Calculated properties

Compound & Symmetry & Case & Method & Minimum P–O interatomic distance in charge state +7 [angstrom] & P off-site displacement, q = +7 [angstrom] & Minimum P–O interatomic distance in charge state +5 [angstrom] & P off-site displacement, q = +5 [angstrom] & Minimum P–O interatomic distance in charge state +3 [angstrom] & P off-site displacement, q = +3 [angstrom] \\
\hline
ordered Mg$_{0.5}$Zn$_{0.5}$O & Pmc2$_{1}$ & P at the O position (P$_{\mathrm{O}}$), ordered alloy, Wyckoff position 2a, neighbors: 2 Mg + 2 Zn, mean distance 1.98 Å & r2SCAN & 1.53 & 1.72 & 1.62 & 1.58 & 1.66 & 1.49 \\